First-principles data

Crystal	System	Method	Remark	Dissociation energy D_0 [eV]
gas-phase dissociation BH3(CO)⁺ (rearranged) → BH3 + CO⁺	-	ωB97M-V//ωB97X-D3(BJ)	not checked against measurements	4.72
gas-phase dissociation BuPO3H2⁻ → nBu⁻ + PO(OH)2	parent molecule: butylphosphonic acid	ωB97M-V//ωB97X-D3(BJ)	not checked against measurements; more diffuse functions might bind the anion more; the ion is at best metastable	3.58
loss of CF₃ from gas-phase Ga(CF₃)₃⁺ to form Ga(CF₃)₂⁺	-	ωB97M-V//ωB97X-D3(BJ)	not checked against measurements	0.55
gas-phase dissociation Mo(PhEt)(CO)2⁻ → Mo(PhEt)(CO)⁻ + CO	PhEt: ethylbenzene	ωB97M-V//ωB97X-D3(BJ)	not checked against measurements	2.29
gas-phase dissociation Ru(CO)3(thf)⁺ → Ru(CO)2(thf) + CO⁺	thf: tetrahydrofuran	ωB97M-V//ωB97X-D3(BJ)	not checked against measurements	9.36
the gas-phase dissociation n-C4F9⁺ → 1-C4F8 + F⁺	parent molecule: nonafluorobutyl radical	ωB97M-V//ωB97X-D3(BJ)	not checked against measurements	11.02
gas-phase Te-atom loss from the Te(SiH₃)⁺ cation to form SiH₃⁺	-	ωB97M-V//ωB97X-D3(BJ)	not checked against measurements	2.13
the gas-phase dissociation Mo(PF3)3⁻ → Mo(PF3)2⁻ + PF3	-	ωB97M-V//ωB97X-D3(BJ)	not checked against measurements	2.53
the gas-phase dissociation HfCpH3⁺ (rearranged) → HfCpH2⁺ + H	-	ωB97M-V//ωB97X-D3(BJ)	not checked against measurements	1.72
the gas-phase dissociation CFCl2⁺ → CCl2 + F⁺	-	ωB97M-V//ωB97X-D3(BJ)	not checked against measurements	13.49
the gas-phase dissociation AsO2Cl⁺ → AsOCl⁺ + O	-	ωB97M-V//ωB97X-D3(BJ)	not checked against measurements; unsure, as CCSD(T) disagrees	1.80
gas-phase dissociation SiH(OMe)⁺ → Si(OMe) + H⁺	-	ωB97M-V//ωB97X-D3(BJ)	not checked against measurements	8.24
gas-phase reaction MoCl₂(CO)⁻ → MoCl(CO) + Cl⁻	-	ωB97M-V//ωB97X-D3(BJ)	not checked against measurements	2.39
gas-phase dissociation SiMe3(acac)⁺ (in loosely held pieces) → SiMe3 + acac⁺ (rearranged)	acac: acetylacetonato	ωB97M-V//ωB97X-D3(BJ)	not checked against measurements	5.38
loss of I⁻ from gaseous PtI⁻ leaving a neutral Pt atom	-	ωB97M-V//ωB97X-D3(BJ)	not checked against measurements; includes a large, rough spin-orbit shift; a ground state's spin is unsure	1.65
fragmentation pathway [GaHCl]⁺ → GaH + [Cl]⁺ (gas phase)	-	ωB97M-V//ωB97X-D3(BJ)	not checked against measurements	8.35
removal of one neutral chlorine atom from BCl₂(NCO)⁺ in vacuum to leave BCl(NCO)⁺	-	ωB97M-V//ωB97X-D3(BJ)	not checked against measurements	0.74
gas-phase dissociation GeMeEt⁻ → GeEt + CH3⁻	-	ωB97M-V//ωB97X-D3(BJ)	not checked against measurements	3.20
fragmentation pathway [CrO₂Cl(NH₂)]⁺ → CrO₂(NH₂) + [Cl]⁺ (gas phase)	-	ωB97M-V//ωB97X-D3(BJ)	not checked against measurements; unsure, as CCSD(T) disagrees; the double hybrid and the other functionals disagree	5.53
the gas-phase dissociation GeF(dmamp)⁺ → Ge(dmamp)⁺ + F	dmamp: 1-dimethylamino-2-methyl-2-propoxo	ωB97M-V//ωB97X-D3(BJ)	not checked against measurements	2.76
the gas-phase dissociation ZnEtI⁺ → ZnEt + I⁺	-	ωB97M-V//ωB97X-D3(BJ)	not checked against measurements	4.58
gas-phase dissociation AlMe(nPr)⁻ → AlMe + nPr⁻	-	ωB97M-V//ωB97X-D3(BJ)	not checked against measurements	2.62
gas-phase dissociation SnCl3(NHtBu)⁻ → SnCl3⁻ + NHtBu	-	ωB97M-V//ωB97X-D3(BJ)	not checked against measurements	0.72
gas-phase dissociation MoMe⁻ → Mo + CH3⁻	-	ωB97M-V//ωB97X-D3(BJ)	not checked against measurements	2.60